Simulation summary

DFT (PBEsol) gives non-polar orthorhombic (Pbcn) HfO2 with Al on 12.5% of the cation sites, Ge on 6.25% of the cation sites and compensating vacancies on 3.12% of the O sites (stress-free, one quasi-random Hf26Al4Ge2O62 cell) (remark: not checked against measurements; the polar phase is strongly distorted) an energy relative to the polar Pca21 phase of 6.1 meV per formula unit.
HSE06 on r2SCAN+rVV10 geometries predicts that strontium-doped Hf0.5Zr0.5O2, monoclinic P21/c polymorph, 3.12% cation-site substitution, 1.56% of O sites vacant as compensation (zero pressure, one Zr16Hf15SrO63 SQS) (remark: not checked against measurements) has an energy relative to the polar Pca21 phase of -52.4 meV per formula unit.
DFT (PBEsol) gives Hf0.5Zr0.5O2 in the centrosymmetric orthorhombic Pbcn structure with gallium substituting for 3.12% of the cations and fluorine for 1.56% of the anions (zero pressure, one Zr16Hf15GaO63F SQS) (remark: not checked against measurements) an energy relative to the polar Pca21 phase of 77.1 meV per formula unit.
HSE06 on r2SCAN+rVV10 geometries predicts that the tetragonal P42/nmc phase of Hf0.5Zr0.5O2 with Gd (3.12% of cation sites) and Ga (3.12% of cation sites), charge-balanced by vacancies on 1.56% of the O sublattice (zero pressure, one Hf15Zr15GdGaO63 SQS) (remark: the same calculation in r2SCAN+rVV10 missed its lab check) has an energy relative to the polar Pca21 phase of 13.7 meV per formula unit.
HSE06 on r2SCAN+rVV10 geometries gives non-polar orthorhombic (Pbcn) Hf0.5Zr0.5O2 with W on 12.5% of the cation sites and compensating vacancies on 6.25% of the cation sites (stress-free, one quasi-random Zr14Hf12W4O64 cell) (remark: not checked against measurements; the polar phase is strongly distorted) an energy relative to the polar Pca21 phase of -11.2 meV per formula unit.
DFT (PBEsol) predicts that Y-doped m-Hf0.5Zr0.5O2 (space group P21/c), 6.25 cat.% Y, with 1.56% compensating and 1.56% uncompensated vacancies on the O sites (zero pressure, one Hf15Zr15Y2O62 SQS) (remark: not checked against measurements) has an energy relative to the polar Pca21 phase of -39.0 meV per formula unit.
DFT-LDA predicts that ZrO2 + 12.5 at.% Al + 12.5 at.% Nb (cation basis), orthorhombic Pbca, antipolar (zero pressure, one Zr24Al4Nb4O64 SQS) (remark: not checked against measurements) has an energy relative to the polar Pca21 phase of 15.3 meV per formula unit.
DFT-LDA gives Sc-doped m-HfO2 (space group P21/c), 6.25 cat.% Sc, with 1.56% compensating and 1.56% uncompensated vacancies on the O sites (zero pressure, one Hf30Sc2O62 SQS) (remark: not checked against measurements) an energy relative to the polar Pca21 phase of -43.3 meV per formula unit.
HSE06 on r2SCAN+rVV10 geometries predicts that tetragonal (P42/nmc) ZrO2 with Al on 3.12% of the cation sites and F on 1.56% of the anion sites (stress-free, one quasi-random Zr31AlO63F cell) (remark: the same calculation in r2SCAN+rVV10 missed its lab check) has an energy relative to the polar Pca21 phase of 21.8 meV per formula unit.
r2SCAN meta-GGA gives Hf0.5Zr0.5O2 + 6.25 at.% Ga + 6.25 at.% Ta (cation basis), orthorhombic Pbca, antipolar (zero pressure, one Hf14Zr14Ga2Ta2O64 SQS) (remark: not checked against measurements) an energy relative to the polar Pca21 phase of 5.9 meV per formula unit.
DFT-LDA gives Al-doped t-ZrO2 (P42/nmc) with 6.25% cation substitution, 1.56% charge-compensating and 1.56% uncompensated O vacancies per O site (zero pressure, one Zr30Al2O62 SQS) (remark: the same calculation in r2SCAN+rVV10 missed its lab check) an energy relative to the polar Pca21 phase of -3.6 meV per formula unit.
HSE06 on r2SCAN+rVV10 geometries gives the tetragonal (P42/nmc) phase of Hf0.5Zr0.5O2 doped with Er on 12.5% of cation sites, with 3.12% of the O sites vacant for charge compensation (zero pressure, one Hf14Zr14Er4O62 SQS) (remark: the same calculation in r2SCAN+rVV10 missed its lab check) an energy relative to the polar Pca21 phase of -9.1 meV per formula unit.
DFT-LDA predicts that tetragonal (P42/nmc) ZrO2 with Fe on 6.25% of the cation sites and compensating vacancies on 1.56% of the O sites (stress-free, one quasi-random Zr30Fe2O63 cell) (remark: the same calculation in r2SCAN+rVV10 missed its lab check) has an energy relative to the polar Pca21 phase of -10.7 meV per formula unit.
DFT (PBEsol) gives scandium- and tantalum-codoped HfO2, space group Pbcn (No. 60), cation-site fractions 12.5% Sc and 12.5% Ta (zero pressure, one Hf24Sc4Ta4O64 SQS) (remark: not checked against measurements) an energy relative to the polar Pca21 phase of 35.5 meV per formula unit.
DFT (PBEsol) predicts that monoclinic (P21/c) Hf0.25Zr0.75O2 with Ce on 3.12% of the cation sites (stress-free, one quasi-random Zr24Hf7CeO64 cell) (remark: not checked against measurements) has an energy relative to the polar Pca21 phase of -48.1 meV per formula unit.
HSE06 on r2SCAN+rVV10 geometries gives HfO2 + 9.38 at.% Ni (cation basis), orthorhombic Pbca, antipolar, with 4.69% of O sites empty to balance the dopant charge (zero pressure, one Hf29Ni3O61 SQS) (remark: not checked against measurements; an electronic state is unsure) an energy relative to the polar Pca21 phase of -8.2 meV per formula unit.
r2SCAN meta-GGA gives non-polar orthorhombic (Pbcn) Hf0.5Zr0.5O2 with Te on 12.5% of the cation sites (stress-free, one quasi-random Hf14Zr14Te4O64 cell) (remark: not checked against measurements) an energy relative to the polar Pca21 phase of 49.4 meV per formula unit.
DFT (PBEsol) gives monoclinic (P21/c) HfO2 with Lu on 18.8% of the cation sites and compensating vacancies on 4.69% of the O sites (stress-free, one quasi-random Hf26Lu6O61 cell) (remark: not checked against measurements; the polar phase is strongly distorted; a more distorted form of the stress-free polar phase is lower) an energy relative to the polar Pca21 phase of -27.3 meV per formula unit.
HSE06 on r2SCAN+rVV10 geometries predicts that tetragonal (P42/nmc) ZrO2 with La on 6.25% of the cation sites, Ga on 6.25% of the cation sites and compensating vacancies on 3.12% of the O sites (stress-free, one quasi-random Zr28La2Ga2O62 cell) (remark: the same calculation in r2SCAN+rVV10 missed its lab check; the polar phase is strongly distorted) has an energy relative to the polar Pca21 phase of -30.9 meV per formula unit.
r2SCAN meta-GGA predicts that dysprosium-doped Hf0.5Zr0.5O2, monoclinic P21/c polymorph, 18.8% cation-site substitution, 4.69% of O sites vacant as compensation (zero pressure, one Hf13Zr13Dy6O61 SQS) (remark: not checked against measurements; the polar phase is strongly distorted; a more distorted form of the stress-free polar phase is lower) has an energy relative to the polar Pca21 phase of -21.1 meV per formula unit.
DFT-LDA gives the tetragonal (P42/nmc) phase of HfO2 doped with Zn on 9.38% of cation sites, with 4.69% of the O sites vacant for charge compensation (zero pressure, one Hf29Zn3O61 SQS) (remark: the same calculation in r2SCAN+rVV10 missed its lab check; the tetragonal cell is distorted, and is tetragonal only on average) an energy relative to the polar Pca21 phase of -39.8 meV per formula unit.
r2SCAN meta-GGA gives gallium- and tantalum-codoped Hf0.5Zr0.5O2, space group Pbcn (No. 60), cation-site fractions 3.12% Ga and 3.12% Ta (zero pressure, one Hf15Zr15GaTaO64 SQS) (remark: not checked against measurements) an energy relative to the polar Pca21 phase of 26.5 meV per formula unit.
HSE06 on r2SCAN+rVV10 geometries predicts that ZrO2 + 6.25 at.% Yb (cation basis), orthorhombic Pbca, antipolar, with 1.56% of O sites empty to balance the dopant charge (zero pressure, one Zr30Yb2O63 SQS) (remark: not checked against measurements) has an energy relative to the polar Pca21 phase of -3.4 meV per formula unit.
r2SCAN meta-GGA gives HfO2 + 3.12 at.% Lu + 3.12 at.% Ta (cation basis), orthorhombic Pbca, antipolar (zero pressure, one Hf30LuTaO64 SQS) (remark: not checked against measurements) an energy relative to the polar Pca21 phase of -16.1 meV per formula unit.
DFT-LDA gives tetragonal (P42/nmc) Hf0.5Zr0.5O2 with Ga on 12.5% of the cation sites and Nb on 12.5% of the cation sites (stress-free, one quasi-random Hf12Zr12Ga4Nb4O64 cell) (remark: the same calculation in r2SCAN+rVV10 missed its lab check; the tetragonal cell is distorted, and is tetragonal only on average) an energy relative to the polar Pca21 phase of -12.8 meV per formula unit.
DFT-LDA gives oxygen-deficient ZrO2 in the antipolar Pbca phase, with 4.69% of oxygen sites empty and no charge compensation (no external stress, supercell composition Zr32O61) (remark: not checked against measurements) an energy relative to the polar Pca21 phase of -17.8 meV per formula unit.
r2SCAN meta-GGA gives non-polar orthorhombic (Pbcn) HfO2 with La on 6.25% of the cation sites and Ta on 6.25% of the cation sites (stress-free, one quasi-random Hf28La2Ta2O64 cell) (remark: not checked against measurements) an energy relative to the polar Pca21 phase of 7.0 meV per formula unit.
DFT-LDA gives Ti-substituted ZrO2 (monoclinic, P21/c) with a Ti cation fraction of 9.38% (zero pressure, one Zr29Ti3O64 SQS) (remark: not checked against measurements) an energy relative to the polar Pca21 phase of -44.5 meV per formula unit.
HSE06 on r2SCAN+rVV10 geometries predicts that ZrO2 in the monoclinic P21/c phase, Sc substituting on 6.25% of cation sites and F on 3.12% of anion sites (zero pressure, one Zr30Sc2O62F2 SQS) (remark: not checked against measurements) has an energy relative to the polar Pca21 phase of -61.7 meV per formula unit.
r2SCAN meta-GGA gives Hf0.5Zr0.5O2 + 12.5 at.% Y + 12.5 at.% Ta (cation basis), orthorhombic Pbca, antipolar (zero pressure, one Hf12Zr12Y4Ta4O64 SQS) (remark: not checked against measurements) an energy relative to the polar Pca21 phase of -10.3 meV per formula unit.
r2SCAN+rVV10 gives t-phase (P42/nmc) HfO2 containing 12.5 at.% Al on a cation basis and compensating V_O on 3.12% of the O sites, with Al successively filling adjacent cation planes parallel to (001) of the polar phase (no external stress, supercell composition Hf28Al4O62) (remark: this method missed its lab check; the tetragonal cell is distorted, and is tetragonal only on average) an energy relative to the polar Pca21 phase of 5.2 meV per formula unit.
HSE06 on r2SCAN+rVV10 geometries predicts that monoclinic (P21/c) Hf0.5Zr0.5O2 with Pb on 3.12% of the cation sites and compensating vacancies on 1.56% of the O sites (stress-free, one quasi-random Zr16Hf15PbO63 cell) (remark: not checked against measurements) has an energy relative to the polar Pca21 phase of -47.8 meV per formula unit.